Simulation summary

- Sc4S (R-3m, #166): PET-MAD-S 1.6 (machine-learned potential) (remark: without LO-TO splitting) top zone-centre optical mode 329 cm^-1
- VO2 (I4/m, #87): HSE06 largest on-site spin moment 0.880 μB
- MoAl (P4/nmm), (100) surface, 9.6 Å film: r2SCAN+SOC E_surf 2.71 J/m2
- B3 BeTe, cobalt incorporated on the beryllium sublattice (CoBe), 1 out of 16: HSE06 (remark: doubtful: it includes the strain energy of another functional's geometry) substitution energy 0.19 eV
- Cs2NaTlF6 (Fm-3m), Si substituting for Tl, 1 in 4: LDA (remark: doubtful) total magnetic moment per cell 0.005 μB, largest on-site spin moment 0.000 μB
- Ag3SbSe3 (R-3, #148), phosphorus incorporated on the antimony sublattice (PSb), 1 out of 4: HISS+SOC calculated widest band gap in the vicinity of the Fermi level 1.241 eV, calculated ε(lowest unoccupied) − ε(highest occupied) 1.241 eV
- In3GaN2As2 (Cm), (010) surface, 5.7 Å film: r2SCAN E_vac − E_VBM 5.22 eV
- FeRh2In (1 1 0) (Fm-3m, #225), 6.5 Å thick: HSE12s calculated bandgap 0.00 eV
- Y6BSe3S2 (0 1 0) (C2/m, #12), 17.6 Å thick: r2SCAN average distance from each atom to its closest neighbor 2.679 Å, slab thickness between the outermost nuclei 16.11 Å, shortest interatomic contact 2.466 Å
- CoI3 (C2/m), sheet, 2 layers: HSE12 calculated bandgap 2.08 eV
- Sr3Bi2 (P-3m1, #164): PBEsol cell length a 5.625 Å, c lattice constant 7.159 Å, crystallographic density Dx 5.764 g/cm3, average distance from each atom to its closest neighbor 3.383 Å, Sr–neighbour distance averaged over the 11 closest atoms 3.770 Å
- lithium niobate-type MgTiO3: r2SCANh calculated widest band gap in the vicinity of the Fermi level 4.842 eV, calculated ε(lowest unoccupied) − ε(highest occupied) 4.842 eV; vs observed: MgTiO3 (geikielite, R-3): band gap 3.7 eV
- thortveitite-type Sc2Ge2O7 (C2/m), Ag substituting for Ge, 1 in 6: MS1 total magnetic moment per cell 1 μB, largest on-site spin moment 0.530 μB
- Cs3Rb3Bi2 (11-20) (P3m1, #156), 9.7 Å thick: PBEsol E_surf 0.21 J/m2
- MgCdHg2Te4 (P-42m, #111), aluminum incorporated on the cadmium sublattice (AlCd), 1 out of 4: HSE06 (remark: doubtful: it includes the strain energy of another functional's geometry) substitution energy 0.62 eV
- InGa2Al2Sb5 (Cm, #8): PBEsol frequency of the lowest Γ-point optical mode (negative values denote imaginary frequencies) 39.77 cm^-1
- IrPt2Sn4 (R-3m), (10-11) surface, 10.9 Å film: r2SCAN E_surf 0.93 J/m2
- gamma-LiFeO2 (I41/amd), (001) surface, 4.1 Å film: LDA DOS near EF (about ±0.2 eV) 0.416 states/eV per atom, electron spin polarization in an energy window around EF -31.65 %, largest on-site spin moment 3.398 μB
- AlBN2 (P-4m2), (100) surface, 9.8 Å film: LAK (remark: doubtful: it includes the strain energy of another functional's geometry) E_surf 1.92 J/m2
- Ca2MnBr6 (C2/m, #12): HSE06 (remark: doubtful) hole effective mass (harmonic mean over directions) 1.049 m_e
- Pd2NiSe4 (Imma, #74), neutral nickel-on-selenium antisite defect (NiSe) (next to 2 Ni and 2 Pd), 28-site supercell: r2SCAN DOS near EF (about ±0.4 eV) 0.516 states/eV per atom
- RbKPtTe2 (Imm2): PBEsol frequency of the lowest Γ-point optical mode (negative values denote imaginary frequencies) 44.27 cm^-1
- YMnAu4 (1 1 0) (P4/mmm, #123), 10.0 Å thick: r2SCAN workfunction 4.02 eV
- SrSn2Te3 (P-3m1, #164), neutral tellurium-on-tin antisite defect (TeSn), 24-atom host supercell, chemical potentials taken from the elemental phases: MACE-MPA-0 (machine-learned potential) formation enthalpy 1.30 eV